Simulation summary

crystal, space group, method, result
CoMo, No. 51, v2-sregTM, density of states within about 0.2 eV of the Fermi energy 0.897 states/eV per atom; average vF 3.922 10⁵ m/s
CNV₄, No. 164, r2SCAN meta-GGA, "density of states within about 0.2 eV of the Fermi energy 0.553 states/eV per atom; Drude plasma energy ħω_p averaged over directions 4.207 eV; basal-plane Drude plasma energy ħω_p 4.019 eV; free-carrier plasma energy in the c direction 4.560 eV; product of resistivity and electron mean free path, averaged over directions 10.71 10⁻¹⁶ Ω m²; basal-plane ρλ 11.21 10⁻¹⁶ Ω m²"